Calculated properties

SOGGA11 run on CuPdRhTi in Pmmm, no. 47, Pd(Ti)^0 center, 32-atom cell finished: density of states within about 0.4 eV of the Fermi energy = 0.412 states/eV per atom
DFT (r2SCAN) run on BaAuIn2Ge in I4mm, Mg substituting for In, 1 in 10 finished: density of states within about 0.4 eV of the Fermi energy = 0.329 states/eV per atom
r²SCAN+rVV10 run on Mg3WPt12 in P4/mmm, Ca substituting for Mg (site 1 of 2), 1 in 6 finished: density of states within about 0.4 eV of the Fermi energy = 0.635 states/eV per atom
DFT (r2SCAN) run on Ca3Ta3WN8 in R-3m, Cl substituting for N (6-fold site), 1 in 16 (remark: doubtful: the average over energy may be far from the value at the Fermi level itself, and can even change the other way) finished: density of states within about 0.4 eV of the Fermi energy = 0.373 states/eV per atom